Q: What does HSE06 give for interstitial Cu in C [Fd-3m] (charge -2, 1 unpaired electron) (remark: from a small supercell, whose images affect the defect strongly)?
A: The Cu–C distance (5th nearest C atom) is 2.00 angstrom and the bond-stretching force constant k between Cu and its 5th closest C atom is 5.3 eV/Å².

Q: What does DD-PBE0 on HSE06 geometries give for an Al dopant on a Ga site neighboring a F dopant on a N site in hexagonal GaN (charge +1, spin 1/2, about Cs symmetry, nucleus: N with 4 Ga at 1.91 to 1.97 Å, 3.75 Å from the atom with the most spin, mean of 2 alike) (remark: this charge is never the stable one)?
A: The a<sub>iso</sub>(¹⁴N) is 11.0 MHz, the ¹⁴N anisotropic hyperfine constant b (A∥ = a + 2b) is 1.16 MHz, the quadrupolar coupling constant C<sub>Q</sub> for nitrogen-14 is 0.51 MHz and the integrated spin magnetization in the atom's Voronoi volume is 0.027 electrons.

Task: estimate the r2SCAN+rVV10 result for a free-standing (101) film of 6 cation layers cut from rutile (P42/mnm) TiO2 (2×1 cell, with 1 × (O replaced by 2 Cl) on each face per 50 Å² cell) (remark: not checked against measurements).
Answer: effective co-ordination number of cation layer 1, counting inwards from each face and averaging the two 4.4, effective co-ordination number of cation layer 2, counting inwards from each face and averaging the two 5.6 and effective co-ordination number of cation layer 3, counting inwards from each face and averaging the two 5.8

Task: estimate the HSE06 result for fluorine substituting for oxygen in amorphous indium gallium zinc oxide (In:Ga:Zn = 4:1:1) (per-site values, averaged) (remark: a learned potential made the glass; not checked against measurements; a lower hop is often missed; one hop doesn't show how mobile it is).
Answer: minimum single-hop activation energy for F migration, q = +1 1.63 eV

Q: What does HISS give for an O dangling bond (backed by one Si) with Cl in place of the O near the interface of SiO2 on Si0.5Ge0.5(001) strained to Si (5.5 Å from interface 1 on the amorphous SiO<sub>2</sub> side) (remark: one site in one model; not checked against measurements)?
A: The passivation reaction energy (negative = exothermic) with Cl<sub>2</sub> and O<sub>2</sub> molecules as reservoirs, E<sub>F</sub> at mid-gap of Si<sub>0.5</sub>Ge<sub>0.5</sub> is -0.18 eV.

Task: estimate the TASK result for interstitial O near the interface of SiO2 on Si(110) (3.2 Å into the amorphous SiO2 from interface 1, bonded to 2 Si at charge 0, bonded to 1 H + 1 Si at charge -2) (remark: one site in one model; one charge is only metastable; its rebonding leaves an atom further out short of a bond; the defect moves or rebonds away from this site; not converged with the cell's size; the same calculation in HSE06 missed its lab check).
Answer: trap energy E<sub>T</sub> − E<sub>V</sub> for the 0/-2 transition, referenced to the Si valence band 1.20 eV and trap energy E<sub>T</sub> − E<sub>V</sub> for the -1/-2 transition, referenced to the Si valence band 1.02 eV

Task: estimate the r2SCAN molecular dynamics result for the recoil ejection of H from the surface of hydroxylated monoclinic HfO2(-111), with 2.3 terminal OH and 2.3 bridging OH per nm² (kick along the outward normal to the H atom, which has 1 H-O bond to the surface and is outermost, 1.31 nm² cell at 0 K) (remark: not checked against measurements).
Answer: recoil energy at the ejection threshold 5.74 eV and threshold recoil energy divided by the unrelaxed removal energy 1.14

Q: What does LAK on r2SCAN geometries give for a Ga atom (bonded to 4 O; to 5 O without the defect; 2.83 Å from the defect) at an O vacancy with one H 3.9 Å away (charge -1; as H on metal; the missing O was bonded to 3 Ga; the metals nearest to the vacant site are Ga at 1.3 Å, Ga at 1.5 Å, Zn at 1.8 Å, Zn at 3.2 Å and Zn at 3.3 Å) in amorphous Ga-Zn oxide (Ga:Zn = 1:1) (remark: such values missed their lab check; a learned potential made the glass; metals trap two of the electrons)?
A: The C_Q(⁷¹Ga) is 12.6 MHz.

Task: estimate the r2SCAN+rVV10 result for initially bare amorphous InGaZnO4, after adsorbing 12.0 HCl per nm² (1.16 nm² cell) (remark: a rebuilt layer, which a real surface needn't reach; one patch of a glass that a learned potential made).
Answer: vacuum-referenced CBM projected on the upper half of the slab -4.14 eV

Q: What does rev-vdW-DF2 give for the band of the antisymmetric W-F stretch of F bonded to W (one mode per cell) at the reacting site before the step WF4* → WF3* + F* (earlier: WF6 dissociates at its bond to F, then the fragment gives F to the face) on clean Ru(0001) surface (slab model with a cell area of 1.0 nm²)?
A: The mean length of the bonds involved in the stretch is 1.858 angstrom.

Q: What does RPBE on rescaled r2SCAN geometries give for Br trapped at a vacancy of Ru in RuAl intermetallic [Pm-3m, #221] (remark: not checked against measurements; the small cell strains the interstitial, raising its energy)?
A: The log10 of the vacancy-to-host-atom ratio at which half of the bromine is trapped at 100 °C is -68.1, the log10 of the vacancy-to-host-atom ratio at which half of the bromine is trapped at 400 °C is -38.4 and the log10 of the vacancy-to-host-atom ratio at which half of the bromine is trapped at 800 °C is -24.5.

Q: What does PBEsol on HSE06 geometries give for F on O's site next to Mg on Zr's site in monoclinic ZrO2 [P21/c] (charge 0, spin 1/2, on the O site with 3 Zr at a mean 2.09 Å, about C1 symmetry, nucleus: Zr with 7 O at 2.03 to 2.26 Å, 2.2 Å from the atom with the most spin) (remark: this charge is never the stable one)?
A: The ⁹¹Zr quadrupole coupling constant C<sub>Q</sub> is 11.0 MHz and the integrated spin magnetization in the atom's Voronoi volume is -0.013 electrons.

Q: What does LAK on r2SCAN geometries give for an O atom (of a hydroxyl; neighbours In at 2.16 Å (which has 6 O), In at 2.25 Å (5 O); H at 0.981 Å; 0.98 Å from the defect) at interstitial H (charge +1; as a hydroxyl; nearest metals In at 2.6 Å, In at 2.6 Å, In at 2.6 Å, In at 2.8 Å and In at 3.4 Å) in amorphous In-Zn-O with In:Zn = 5:1 (remark: such values missed their lab check; a learned potential made the glass)?
A: The ¹⁷O quadrupole coupling C_Q (eQV_zz/h) is -5.62 MHz and the η<sub>Q</sub> is 0.64.

Q: What does PBEsol ΔSCF on r2SCAN+rVV10 geometries give for a C atom (in C4H12NO3Si; bonded to 3 H and C; one of 2 alike) of the adsorbed product of the step O-SiH2(NEt2)* + O3 → O-SiH(NEt2)(OOOH)* (earlier: SiH2(NEt2)2 binds at O-H and loses NEt2 as HNEt2) on OH-terminated α-cristobalite SiO<sub>2</sub>(101) bearing 4.9 single Si–OH groups per square nanometer (surface concentration Γ = 0.61 nm⁻²) (remark: its lab check passed, but had no case like this; the product may have lower forms)?
A: The C 1s BE (vs. E<sub>vac</sub> of the adsorbate-free surface, one-point calibration to experiment) is 290.21 eV.

Task: estimate the PBEsol ΔSCF on r2SCAN+rVV10 geometries result for an N atom (in C2H10N3Si; bonded to 2 H and N) of the adsorbed product of the step N-SiH(NMe2)2* + N2H4 → N-SiH(NMe2)(NHNH2)* + HNMe2 (earlier: SiH(NMe2)3 binds at N-H and loses NMe2 as HNMe2) on (0001)-oriented β-Si<sub>3</sub>N<sub>4</sub> with surface concentrations of 6.0 × 10¹⁴ NH<sub>2</sub>/cm² and 6.0 × 10¹⁴ NH/cm² (surface concentration Γ = 0.67 nm⁻²) (remark: not checked against measurements; the product may have lower forms).
Answer: N 1s binding energy minus that of N bonded to 2 H and N in gaseous N<sub>2</sub>H<sub>4</sub> -2.26 eV

Q: What does harmonic transition-state theory on rev-vdW-DF2 give for the elementary step Rh(hfac)(CO)<sub>2</sub>* → Rh(hfac)(CO)* + CO* on Al-precovered Rh(211) (5.6 Al/nm²) (1.78 nm² cell, hfac: hexafluoroacetylacetonate) (remark: this method missed its lab check on clean surfaces' barriers; may be too fast, as any rise to the separated fragments isn't counted)?
A: The log₁₀ of the surface reaction probability per collision from the gas phase at 300 °C is 0.0.

Q: What does r2SCAN+rVV10 give for one Cl atom on a free-standing trigonal-prismatic (1H) WS<sub>2</sub> monolayer with one missing S in each face at the closest possible spacing (remark: r2SCAN+rVV10 missed the one such barrier measured; bonds of the sheet break open)?
A: The ΔE from the free atom to the saddle point for through-sheet diffusion is 0.70 eV, the through-sheet TS energy relative to ½ Cl<sub>2</sub> is 1.99 eV and the E<sub>TS</sub> for crossing the sheet vs an adatom on the pristine sheet is 1.49 eV.

Q: What does HSE06 give for an In vacancy near the interface of Al2O3 on As-terminated In0.5Ga0.5As(001) (2.3 Å into the In0.5Ga0.5As from interface 2, the lower As-terminated (001) face of In0.5Ga0.5As against Al2O3, at a site bonded to 4 As) (remark: one site in one model; the defect moves or rebonds away from this site)?
A: The M<sub>tot</sub> (spin) for charge state +1 is 0.00 μB and the d<sub>min</sub>(As–As) across the vacancy, q = +1 is 2.48 angstrom.

Task: estimate the r2SCAN+rVV10//rev-vdW-DF2 result for SiHCl<sub>3</sub>* ⟶ SiHCl<sub>2</sub>* + Cl* on a 9.0 nm⁻² Cl-precovered, Si-terminated CoSi<sub>2</sub>(111) surface (periodic surface cell of 1.12 square nanometres) (remark: the same calculation in rev-vdW-DF2 missed its lab check on clean surfaces' barriers; the barrier may be too high, as the path starts above the reactants' lowest state; the saddle has no imaginary mode on a rigid slab; may include a further rebuilding of the surface; the saddle is mainly another motion than the bond's breaking).
Answer: E<sub>a</sub>,app (from the gas-phase reactant) 3.15 eV and difference in gas-referenced transition-state energy between the covered and clean surfaces (covered − clean) 2.56 eV

Task: estimate the r²SCAN result for an O atom (bonded to 3 In; 3.69 Å from the defect) at interstitial H (charge +1; as a hydroxyl; nearest metals In at 2.6 Å, In at 2.7 Å, In at 3.1 Å, In at 3.3 Å and In at 3.4 Å) in a-In<sub>2</sub>O<sub>3</sub> (remark: not checked against measurements; a learned potential made the glass; includes a lasting rearrangement of the glass; without the cell's charged background, about 0.2 eV higher per unit of positive charge; with the core hole its sign may differ).
Answer: O 1s binding energy shift in the initial-state approximation, relative to the O mean in the pristine film -0.54 eV and initial-state O 1s core-level shift (CLS) from the same atom's binding energy in the pristine structure -0.08 eV

Task: estimate the HSE06 on r2SCAN geometries result for a Ga atom (bonded to 4 O; to 5 O without the defect; 3.41 Å from the defect) at interstitial H (charge +1; as a hydroxyl; nearest metals Ga at 2.4 Å, Ga at 2.6 Å, Ga at 2.9 Å, Ga at 2.9 Å and In at 3.1 Å) in amorphous In-Ga oxide (In:Ga = 1:5) (remark: such values missed their lab check; a learned potential made the glass; includes a lasting rearrangement of the glass).
Answer: C_Q(⁷¹Ga) -20.5 MHz

Q: What does ωB97M-V//r2SCAN+rVV10 give for the etch reaction FeF3(s) + 2 Hacac(g) → FeF(acac)2(g) + 2 HF(g) of bulk FeF3 [R-3c] (remark: only r2SCAN+rVV10 has a lab check's verdict)?
A: The net reaction energy per atom removed is 1.66 eV.

Q: What does BEEF-vdW on rescaled rev-vdW-DF2 geometries give for Sc substituting for one Si atom at a depth of 3.0 Å in Co/Si-terminated CoSi(100) (remark: the same calculation in rev-vdW-DF2 missed its lab check on pure metals)?
A: The impurity segregation energy, E(this site) − E(same site type 4.4 Å deep) is -0.07 eV.

Q: What does r²SCAN give for an In atom (neighbours O at 2.10, 2.14, 2.15 and 2.20 Å; H at 1.84 Å; nearest metal Zn at 3.00 Å; 1.84 Å from the defect) at interstitial H (charge -1; as H on metal; nearest metals In at 1.8 Å, Ga at 1.9 Å, Zn at 2.5 Å, Zn at 3.2 Å and In at 3.3 Å) in amorphous In-Ga-Zn oxide (In:Ga:Zn = 2:1:3) (remark: such values missed their lab check, which had only other elements; a learned potential made the glass; usually not the lowest form at this charge; includes a lasting rearrangement of the glass)?
A: The ¹¹⁵In quadrupolar coupling constant C_Q is 317 MHz and the η<sub>Q</sub> is 0.24.

Task: estimate the PBEsol ΔSCF on r2SCAN+rVV10 geometries result for a Cl atom (bonded to 3 Mo of the surface) of reacted TaCl5 (split into Cl4Ta (on Mo and O) and Cl (on Mo)) on Mo(110) surface with a 1/2 ML (2×1) oxygen overlayer in threefold sites (surface concentration Γ = 0.89 nm⁻²) (remark: not checked against measurements; other products may be lower).
Answer: ΔE<sub>B</sub>(Cl 2p3/2) + Φ(adsorbate-free surface), relative to the average over 5 Cl bonded to Ta in gaseous TaCl<sub>5</sub> -1.80 eV

Q: What does G0W0@ωB97X-D3(BJ)//ωB97X-D3(BJ) give for gaseous MoCl2(PMe3)2 (name: dichlorobis(trimethylphosphine)molybdenum) (remark: not checked against measurements; a ground state's spin is unsure)?
A: The ionization energy of occupied level 1, counted from the highest, degenerate levels grouped is 6.8 eV, the ionization energy of occupied level 2, counted from the highest, degenerate levels grouped is 6.9 eV, the ionization energy of occupied level 3, counted from the highest, degenerate levels grouped is 7.5 eV, the ionization energy of occupied level 4, counted from the highest, degenerate levels grouped is 7.8 eV, the ionization energy of occupied level 5, counted from the highest, degenerate levels grouped is 8.7 eV and the ionization energy of occupied level 6, counted from the highest, degenerate levels grouped is 8.9 eV.

Q: What does HSE06 give for an O dopant on a N site neighboring a Zr dopant on an Al site in wurtzite AlN [P6<sub>3</sub>mc, #186] (charge 0, spin 1, about Cs symmetry, nucleus: Zr with 4 N at 2.10 to 2.69 Å and 1 O at 2.21 Å, part of the defect and with the most spin) (remark: hardly checked against measurements for such a metal; the ground state is unsure; the orbital term is left out, and may be large; the isotropic part lacks core polarization)?
A: The axial hyperfine parameter b of ⁹¹Zr (defined by A∥ = a + 2b) is -7.02 MHz.

Task: estimate the HSE06 result for a W dopant on a Si site in 3C-SiC (3C polytype, charge +1, spin 1/2, about D2d symmetry, nucleus: C with 4 Si at 1.87 to 1.89 Å, 4.77 Å from the atom with the most spin, mean of 8 alike).
Answer: ¹³C hyperfine A-tensor eigenvalue closest to zero 3.11 MHz, middle principal component of the carbon-13 HFC tensor (ordered by magnitude) 3.15 MHz, largest-magnitude principal component of the carbon-13 HFC tensor 4.34 MHz and core-polarization contribution to the ¹³C isotropic hyperfine coupling constant -0.18 MHz

Task: estimate the r2SCAN+rVV10 on rev-vdW-DF2 geometries result for an ordered monolayer of the thiol C8H18S (R-SH → RS* + H*, R = octyl, H* on a surface anion) on bare MgO(100) surface (grafting density 4.55 molecules/nm², 2 per simulation cell) (remark: not checked against measurements; protons moved, so the layer isn't quite the equation's product).
Answer: ΔE<sub>rxn</sub> per molecule (vs uncoated surface + gas, negative if favourable) -1.26 eV

Task: estimate the r²SCAN result for an extra Cl atom in amorphous Ti35Al15N50 (in one cell, at the most stable site, with nearby atoms Al 2.47, Ti 2.47, Ti 2.57, Al 2.74, N 2.79, N 2.83 Å away) (remark: a most stable site has a host atom moved to another place, and a lower one may have been missed; a learned potential made the glass).
Answer: Bader charge Q<sub>B</sub> of chlorine -0.83 e, approximate V̄_Cl per atom 4.9 Å^3 and greatest distance moved by a host atom (one of the aluminum atoms) 2.44 angstrom

Q: What does r2SCAN-D4/SMD//B3LYP-D4 give for the aqueous oxidation of the Si-Ge bond of Si(GeH3)2(OH)-GeH3 (a cluster model of SiGe) by H2O2 with F⁻ (3 further explicit waters, etchant at 1 mol/L, its parts already together, an alternative to the lowest path found, multistep oxidation) (remark: this method missed its lab check; rough, as a constrained structure stands in for a saddle; ωB97M-V's barriers for Ge and SiGe are far above those from measured etch rates)?
A: The maximum Gibbs energy rise from the reactants or any minimum to a later transition state at 25 °C is 51.6 kJ/mol.

Task: estimate the ωB97M-V/C-PCM//B3LYP-D4 result for the wet-etch step in which aqueous NH<sub>2</sub>OH, reacting through its O, breaks the Si-O bond of Si(OSiH<sub>3</sub>)<sub>2</sub>F-OSiH<sub>3</sub> (cluster model for SiO<sub>2</sub>) (3 additional explicit water molecules, 1 M etchant, associative mechanism) (remark: this method missed its lab check; in ωB97M-V/SMD it lies below a neighboring minimum, so is no barrier from that side).
Answer: Gibbs free energy change from the isolated reactants to the second transition state (hydrogen transfer) at 25 °C 81.8 kJ/mol and TS3 free energy vs. free reactants (Si-O bond rupture, 25 °C) 78.2 kJ/mol